ωB97M-V//ωB97X-D3(BJ) predicts that the gas-phase dissociation NbCl4(SMe)⁻ → NbCl4⁻ + SMe (remark: not checked against measurements; far from the other functionals) has a dissociation energy at 0 K of 2.44 eV.
transition-state theory on rev-vdW-DF2//r2SCAN+rVV10 predicts that the reaction C5H13O3Si* + H* → C5H14O3Si at a full inhibitor layer of trimethoxy(propyl)silane (bound by Si(nPr)(OMe)3 + H* → SiC5H13O2* + CH4O; 2.5 per nm²) on amorphous HfO2 surface with an OH density of 6.7 nm⁻² (surface cell area 1.19 nm²) (remark: r2SCAN+rVV10 missed its lab check on layers' densities and losses; a higher saddle may lie on the way; one patch of a glass that a learned potential made) has a Arrhenius activation energy of the forward reaction (250 °C) of 0.95 eV, a log10 of the rate constant of the forward reaction in s⁻¹ (250 °C) of 5.1 and a log10 of the reverse rate constant in s⁻¹ (250 °C) of 12.7.
DFT (r2SCAN) gives the As-C pair (As(Si)–C(i)) in Si (silicon) (charge -1, Cs symmetry, atom: the defect's C, with 2 Si and 1 As as neighbours) an on-site force constant (stiffest axis, with all other atoms held) of 35.0 eV/Å², an on-site force constant (middle axis, with all other atoms held) of 21.6 eV/Å² and an on-site force constant (softest axis, with all other atoms held) of 2.19 eV/Å².
r2SCAN+rVV10//rev-vdW-DF2 predicts that CH3CNCH3* dissociation to CH3NCCH2* + H* at the (10-11) surface of ruthenium (remark: not checked against measurements) has a reaction energy (each species adsorbed separately) of -0.40 eV.
HSE06//r2SCAN+rVV10 predicts that hydroxylated wurtzite ZnO(0001) with 5.6 bridging OH per nm², after replacing 1.8 OH per nm² by Cl (1.08 nm² supercell) (remark: a rebuilt layer, which a real surface needn't reach; the polar slab has an unscreened field) has a shift of the vacuum level from the unmodified surface (against the potential deep in the slab) of 1.45 eV.
CCSD(T)//ωB97X-D3(BJ) predicts that the gas-phase dissociative ionization e⁻ + PH2Me → PHMe + H⁺ + 2 e⁻ (remark: not checked against measurements) has a thermochemical threshold energy at 0 K of 17.02 eV.
ωB97M-V/SMD//B3LYP-D4 predicts that the aqueous cleavage of the Si-N bond of Si(OH)2-NH in the ring Si(OH)2NH(SiH2NH)2 (a cluster model of silicon nitride) by water (3 further explicit waters, in pure water, direct path with no adduct) (remark: this method missed its lab check; ωB97M-V's Si-N barriers are far below those from measured etch rates) has a Gibbs energy barrier at 25 °C (largest rise from the reactants or any minimum reached first) of 93.6 kJ/mol and a log10 of the Eyring rate per bond in s⁻¹ (25 °C, in pure water) of -3.6.
HSE06-D3(BJ)//r2SCAN+rVV10 gives the reaction GaCH3(g) + H* → GaH(CH3)* (insertion in a surface bond) at a surface Al atom on H-covered AlN(0001) surface (θ(H) = 3/4, in-plane cell area 1.00 nm²) (remark: not checked against measurements; the saddle may be that of another motion) an activation barrier (from the adsorbed state) of 1.49 eV and a transition-state energy (relative to the separated reactants) of -1.50 eV.